According to r²SCAN, CaNi₄P₃ (space group #123) has a density of 5.80 g/cm^3, a signed distance to the hull of all other phases (positive above) of 26 meV/atom, an E_coh of 4.61 eV atom⁻¹ and a DOS at the Fermi level of 0.59 per eV per atom. At the an independent-particle absorption spectrum (r²SCAN+rVV10, shifted to HSE06's gap) level, ClISr (space group #62) (gap: HSE06, wavelength: 589, thickness: 500) shows a calculated blueshift of the optical absorption onset from the electronic band gap of 0.11 eV, a refractive index at 589 nm of 1.88 and a birefringence (λ = 589 nm) of 0.017. According to r²SCAN, Ni₂OTi₄ (space group #227) has a density of 6.01 g/cm^3, a signed distance to the hull of all other phases (positive above) of -66 meV/atom, an E_coh of 5.56 eV atom⁻¹ and a DOS at the Fermi level of 0.64 per eV per atom. At the r²SCAN level, As₂HfTi₃ (space group #107) shows a mean atomic volume of 16.6 Å3/atom. According to PBEsol+DMFT at 600 K with a fixed double counting, paramagnetic, B₂Ca₃Ni₇ (space group #166) has a DMFT gap in the paramagnetic phase of 0.0 eV, a m*/m_DFT from DMFT of 1.22, a DMFT electronic specific heat coefficient per formula unit of 6.7 mJ/(mol K²), a largest single-axis instantaneous local moment from dynamical mean-field theory of 0.98 μ_B and a maximum persistent local magnetic moment along one axis in the paramagnetic state (DMFT) of 0.06 μ_B. According to r²SCAN, Ag₂GaInTe₄ (space group #82) has a net magnetization of 0.00 μB/atom. In the lab, CdF2 (Fm-3m) shows an ionisation energy of 11.7 eV (photoemission threshold, Ar-sputtered and annealed surface, UPS). According to r²SCAN, fluorite cadmium difluoride(111) surface (space group #225) has an ionization potential (IP) of 8.60 eV. At the r²SCAN level, O₇Pt₂Sc₂ (space group #227) shows a net magnetization of 0.00 μB/atom. At the r²SCAN level, Co₃Ge₂Mn (space group #164) shows a density of 8.91 g/cm^3, a signed distance to the hull of all other phases (positive above) of 30 meV/atom, an E_coh of 4.37 eV atom⁻¹ and a DOS at the Fermi level of 0.28 per eV per atom. At the r²SCAN linear response, Monte Carlo level, FeMgPt₆ (space group #123) (transition: Curie) shows a Curie temperature from linear response of 297 K. At the r²SCAN+rVV10 level, the (20-1) surface of ZnSnAsP (space group Cc) shows an E_surf of 0.88 J/m^2. Experimentally, CuN3 (tetragonal, I41/a) has a density of 3.26 g/cm³ (298 K). At the r²SCAN+rVV10 level, cuprous azide (space group #141) shows a density of 3.85 g/cm^3, a signed distance to the hull of all other phases (positive above) of 598 meV/atom and an E_coh of 4.07 eV atom⁻¹. According to r²SCAN+rVV10, In₂SnY (space group #123) has a net magnetization of 0.00 μB/atom. At the r²SCAN level, CaCuFeLaO₆ (space group #7) shows a maximum local magnetic moment of 2.73 μ_B, a volume magnetization μ_0M of 0.21 T, an absolute spin polarisation at the Fermi level of 100 % and an energy change from FM to the most stable non-FM ordering of -41 meV per magnetic atom. At the a photovoltaic cell's simulation (drift-diffusion, with HSE06's gap and AMSET on r²SCAN's bands) level, AgCd2AlS4 (space group I-42m) shows a power conversion efficiency under 638 nm laser illumination of 0.00 %. At the r²SCAN level, Ga₄Mn₃(201) surface (space group #12) shows a work function φ of 4.27 eV.